Calculated properties

We ran LDA+SOC on UNi5 in F-43m (+4.5% biaxial strain in the (111) plane, other dimensions held) and found that its energy relative to the unstrained cell is 69.79 meV/atom and its mean in-plane stress, positive in tension is 18.48 GPa.
We ran LDA+U on cobalt niobate in P4$_2$/mnm, no. 136 and found that its largest spin moment on one atom is 2.650 μB.